crystal; case; theory; remark; quadrupole coupling C_Q of ⁷¹Ga [MHz]
amorphous InGaZnO4 quenched at 270 K/ps; "Ga atom (bonded to 4 O; 3.42 Å from the defect) at interstitial H (charge +1; as a hydroxyl; nearest metals Zn at 2.6 Å, In at 2.6 Å, In at 2.7 Å, Ga at 3.4 Å and Ga at 3.4 Å)"; HSE06 on r²SCAN geometries; "such values missed their lab check; a learned potential made the glass"; -20.6
a-Ga2O3; "Ga atom (bonded to 4 O; to 5 O without the defect; 2.12 Å from the defect) at an O vacancy (charge 0; the missing O was bonded to 4 Ga; nearest metals Ga at 1.4 Å, Ga at 2.0 Å, Ga at 2.1 Å, Ga at 2.2 Å and Ga at 3.4 Å)"; HSE06 on r²SCAN geometries; "such values missed their lab check; a learned potential made the glass"; -18.5